First-principles data

Compound, Space group, System, observed, Theory, Remark, net magnetic moment μ [μB/atom]
Mn2Ga2Si, P-3m1, "(0001) surface, 10.0 Å film", -, GGA-PBEsol, -, 0.77
WCr2, I4/mmm, "(001) surface plane, 13.2-Å-thick slab", -, GGA-PBEsol, -, 0.43
Ta3Mo2Fe, P4/mmm, "(110) surface plane, 4.5-Å-thick slab", -, HSE, -, 0.40
FeNbGe2, P4/nmm, "(100) surface plane, 7.2-Å-thick slab", -, HSE, -, 0.65
NiMoO4 (nickel molybdate), Cmcm, "(110) surface plane, 4.7-Å-thick slab", -, HISS, -, 0.33
Mg2MnGaN4, Pmn21, "(010) surface plane, 11.4-Å-thick slab", -, WC, -, 0.25
FePd3, R-3m, "(11-20) surface plane, 5.4-Å-thick slab", -, HSE, "doubtful: the cells may be in different spin or electronic states, so their differences needn't come from the stated change", 1.06
Zr2VS4Te2, Cm, -, -, r2SCAN+D3(BJ), -, 0.15
CaNi2O5, Pmmn, "(100) surface, 3.6 Å film", -, HSE, -, 0.25
HfCrRuAl, F-43m, "(110) surface, 19.8 Å film", -, HSE, doubtful, 0.36
Co2Pt3, I4/mmm, -, -, HSE, -, 1.06
LaNi9In2, P4/mbm, -, -, AM05, -, 0.00
GdGa2, P6/mmm, "(11-20) surface plane, 4.2-Å-thick slab", -, r²SCAN, -, 2.55
FePt2Pd2Ni3, P2/m, -, -, HISS, -, 0.97
Ni3Fe4Cu, Cmmm, -, -, WC, -, 1.57
GdAl2Si2, P-3m1, "(11-20) surface plane, 6.3-Å-thick slab", -, EV93, -, 1.43
NaNiO2 (sodium nickel oxide), Pmmn, "(100) surface plane, 7.0-Å-thick slab", -, GGA-PBEsol, -, 0.31
FeCo4Ni4, I4/mmm, "(001) surface plane, 6.9-Å-thick slab", -, HSE, "doubtful: the run may have ended in a false, metastable or unconverged electronic or spin state", 1.60
WRh2Co, -, "(100) film, ~8 Å thick ({0001} of the parent hexagonal lattice), outermost Co replaced by Ir", -, r²SCAN, -, 0.25
ZrCoNi6, P4/mmm, -, -, r²SCAN, -, 0.50
NbV2Ga2, C2/m, "(001) surface plane, 4.8-Å-thick slab", -, GGA-PBEsol, -, 0.72
Fe6Co2N, I4/mmm, "(101) surface, 8.2 Å film", -, HSE, -, 2.47
BaMgRu2O8, I-4, -, -, LAK, -, 0.17
Co2NiCu, I-4m2, "(100) surface plane, 7.0-Å-thick slab", -, GGA-PBEsol, -, 1.01
Ru3PtGeSi3, -, "(110) film, about 11 Å thick, with V for the outermost Si", -, EV93, -, 0.06
Cu3Au-type MnNi3, -, -, saturation moment per atom 1.02 μB (Cu3Au type (L1_2)), HISS, -, 1.45
TaFeGe, P63mc, "(11-20) surface plane, 8.1-Å-thick slab", -, HSEsol, -, 0.83
CoPdNi4, P3m1, -, -, GGA-PBEsol, -, 0.75
Ag2ZnCoTeO6, C2, -, -, r2SCAN+rVV10, -, 0.27
CsVI3, P63/mmc, "(10-10) surface, 13.8 Å film", -, GGA-PBEsol, not the ground state, 0.60
MnSe (manganese selenide), P63mc, "(10-10) surface plane, 7.2-Å-thick slab", -, SCAN+rVV10, not the ground state, 2.50
MgMnCu2S4, I-42m, "(100) surface plane, 10.6-Å-thick slab", -, r2SCAN+rVV10, -, 0.50